[SevenNet-0 (machine-learned potential)] Ba1 N2 O8 Si1 in C2/m: bulk modulus B = 79 GPa
[BEEF-vdW] Co3 Pd2 in P4/mmm: atomic volume = 13.1 Å3/atom
[DFT (r2SCAN)] Ag3 Ir4 in I4/mmm: average DOS within approximately ±0.2 eV of the Fermi level = 0.629 states/eV per atom
[DFT-PBEsol] LaCu2BiO2Te2 in Cmm2, Cmm2 order (remark: doubtful: it relaxed to a cell whose proportions differ from the given one's by over 8%): atomic volume = 19.3 Å3/atom